r2SCAN gives the (001) surface of B20 NiSi in P2₁3 (slab thickness = 4.5 Å) a density of states within about 0.2 eV of the Fermi level of 0.297 states/eV per atom.
PBE gives the (110) surface of V₂N in I4₁/amd (slab thickness = 5.6 Å) a density of states within about 0.2 eV of the Fermi level of 1.050 states/eV per atom.
PBEsol predicts that the (100) surface of Zr₂Ni₂In in P4/mbm (slab thickness = 7.1 Å) has a density of states within about 0.2 eV of the Fermi level of 0.983 states/eV per atom.
PBEsol gives a (100)-oriented slab of Te (ca. 11 Å thick, outermost tellurium exchanged for selenium) (remark: doubtful) a density of states within about 0.2 eV of the Fermi level of 0.459 states/eV per atom.